Computed values

We ran r²SCAN on a substitutional Li impurity at the Al site (15-fold site) in Fe3Al2Si3 [P-1, triclinic] (1-in-8 replacement) (remark: doubtful: the moment doesn't fit the electron count, so bands are partly filled on this k-mesh) and found that its net spin moment of the cell is 1.704 μB and its largest spin moment on one atom is 1.110 μB.

We ran PBEsol on a substitutional Pd impurity at the Cu site in CuBS2 [I-42d, tetragonal] (1-in-8 replacement) (remark: doubtful: the moment doesn't fit the electron count, so bands are partly filled on this k-mesh) and found that its net spin moment of the cell is 0.850 μB and its largest spin moment on one atom is 0.318 μB.

We ran r²SCAN+rVV10 on a neutral Cl interstitial in AgTl2CrCl6 [C2/m] (30-atom cell) and found that its net spin moment of the cell is 8 μB and its largest spin moment on one atom is 2.740 μB.

When a neutral Ca antisite on the I site in KCa2O6I [R3, rhombohedral] (40-atom supercell) is calculated with PBEsol, the net spin moment of the cell is 5 μB and the largest spin moment on one atom is 1.039 μB.

We ran PBEsol on a neutral H vacancy defect in Cs4HClBr2 [P2/m, monoclinic] (32-atom supercell) and found that its net spin moment of the cell is 1 μB and its largest spin moment on one atom is 0.024 μB.

When Nb substituting for Hf (site 1 of 2) in HfSnS4 [P3m1] (1 in 6) is calculated with vdW-DF2, the net spin moment of the cell is 0.980 μB and the largest spin moment on one atom is 0.617 μB.

We ran r²SCAN on a neutral Co antisite on the Ru site in RuIrCo [I4mm, tetragonal] (27-atom supercell) (remark: doubtful) and found that its net spin moment of the cell is 21.81 μB.

When a neutral S-on-Sb antisite (site 2 of 2) in Bi2Sb2STe5 [Cm] (30-atom cell) is calculated with rev-vdW-DF2 (remark: doubtful: the moment doesn't fit the electron count, so bands are partly filled on this k-mesh), the net spin moment of the cell is 0.779 μB and the largest spin moment on one atom is 0.097 μB.

We ran SOGGA on a substitutional Sb impurity at the Cu site (site 2 of 2) in BaCu3O4 [Cmmm, orthorhombic] (1-in-12 replacement) and found that its net spin moment of the cell is 1.975 μB and its largest spin moment on one atom is 0.355 μB.

When a neutral Cu vacancy defect (16-fold site) in UCu5 [F-43m, cubic] (24-atom supercell) is calculated with PBEsol+SOC (remark: doubtful: the cells may be in different spin or electronic states, so their differences needn't come from the stated change), the net spin moment of the cell is 4.618 μB.

We ran PBEsol on a neutral Pb-on-S antisite (site 3 of 3) in Pb7S3SeTe3 [Cm] (42-atom cell) (remark: doubtful: the moment doesn't fit the electron count, so bands are partly filled on this k-mesh) and found that its net spin moment of the cell is 0.882 μB and its largest spin moment on one atom is 0.162 μB.

We ran optPBE-vdW on a neutral Al vacancy defect in SrAl2S4 (strontium thioaluminate) [Cccm, orthorhombic] (28-atom supercell) (remark: doubtful) and found that its net spin moment of the cell is 0.323 μB and its largest spin moment on one atom is 0.059 μB.

We ran r²SCAN on Si substituting for Ga in GaVO4 [Pnc2] (25% Si) and found that its net spin moment of the cell is 1 μB and its largest spin moment on one atom is 0.764 μB.

We ran vdW-DF2 on a substitutional Si impurity at the P site in Rb2Mg3GeP4 [C222, orthorhombic] (1-in-16 replacement) and found that its net spin moment of the cell is 1 μB and its largest spin moment on one atom is 0.510 μB.

We ran r²SCAN on Sb substituting for S in WMoSSe3 [Pmm2] (1 in 8) (remark: doubtful) and found that its net spin moment of the cell is 0.221 μB and its largest spin moment on one atom is 0.042 μB.

We ran SCAN+rVV10 on a neutral N vacancy defect in Ba2RuN2 [I4/mmm, tetragonal] (25-atom supercell) and found that its net spin moment of the cell is 3 μB and its largest spin moment on one atom is 1.301 μB.